Calculated properties

- CaYMgGa (F-43m): r2SCAN mean Bader basin volume (Ca) 15.2 Å³, mean Bader basin volume (Y) 21.6 Å³, mean Bader basin volume (Mg) 24.9 Å³, mean Bader basin volume (Ga) 40.1 Å³
- Nd2(C3H2O6)3·6H2O (R32): r²SCAN+rVV10 mean Bader basin volume (Nd) 15.3 Å³, mean Bader basin volume (H) 1.7 Å³, mean Bader basin volume (C) 4.7 Å³, mean Bader basin volume (O) 16.0 Å³
- SrSnB<sub>2</sub>S<sub>6</sub> (R-3): r2SCAN mean Bader basin volume (Sr) 19.8 Å³, mean Bader basin volume (Sn) 15.1 Å³, mean Bader basin volume (B) 4.4 Å³, mean Bader basin volume (S) 30.4 Å³
- Ti<sub>2</sub>V<sub>2</sub>Mo (C2/m): r2SCAN mean Bader basin volume (Ti) 12.4 Å³, mean Bader basin volume (V) 15.1 Å³, mean Bader basin volume (Mo) 21.4 Å³
- Sr<sub>3</sub>FeTa<sub>2</sub>O<sub>9</sub> (C2/m): r²SCAN+U mean Bader basin volume (Sr) 16.5 Å³, mean Bader basin volume (Fe) 8.7 Å³, mean Bader basin volume (Ta) 8.8 Å³, mean Bader basin volume (O) 13.4 Å³
- ordered Cs<sub>1.5</sub>Rb<sub>0.5</sub>CdSn (Pm): r2SCAN mean Bader basin volume (Cs) 45.1 Å³, mean Bader basin volume (Rb) 35.5 Å³, mean Bader basin volume (Cd) 40.7 Å³, mean Bader basin volume (Sn) 56.6 Å³
- Sr<sub>2</sub>H<sub>3</sub>Br (P-3m1): r2SCAN mean Bader basin volume (Sr) 18.6 Å³, mean Bader basin volume (H) 11.5 Å³, mean Bader basin volume (Br) 37.0 Å³
- LiTbSe2 (R-3m): r2SCAN mean Bader basin volume (Li) 4.1 Å³, mean Bader basin volume (Tb) 16.6 Å³, mean Bader basin volume (Se) 36.3 Å³
- Mg<sub>2</sub>UO<sub>2</sub>(PO<sub>4</sub>)<sub>2</sub> (C2/m): r2SCAN mean Bader basin volume (Mg) 4.8 Å³, mean Bader basin volume (U) 14.6 Å³, mean Bader basin volume (P) 2.8 Å³, mean Bader basin volume (O) 16.1 Å³
- C<sub>16</sub>H<sub>13</sub>NO<sub>2</sub> (P-1): r²SCAN+rVV10 mean Bader basin volume (C) 9.9 Å³, mean Bader basin volume (H) 6.3 Å³, mean Bader basin volume (O) 16.6 Å³, mean Bader basin volume (N) 10.1 Å³
- Ba<sub>2</sub>In<sub>5</sub>Ge<sub>3</sub> (P-4m2): r2SCAN mean Bader basin volume (Ba) 28.9 Å³, mean Bader basin volume (In) 28.5 Å³, mean Bader basin volume (Ge) 26.0 Å³
- C<sub>8</sub>H<sub>12</sub>MnN<sub>2</sub>O<sub>4</sub>S (Pmc2<sub>1</sub>): r²SCAN+rVV10 mean Bader basin volume (N) 12.6 Å³, mean Bader basin volume (H) 5.9 Å³, mean Bader basin volume (Mn) 10.4 Å³, mean Bader basin volume (C) 10.5 Å³, mean Bader basin volume (O) 15.5 Å³, mean Bader basin volume (S) 3.5 Å³